compound & system & functional & remark & volume of migration, defined as +∂E$_{m}$/∂p [Å³] \\
\hline
theta-Al$_{2}$O$_{3}$ & diffusion of interstitial molybdenum, path: the lowest for long-range travel along one line, charge +2 & PBEsol & a rival form or path lies close; not checked against measurements & 4.4 \\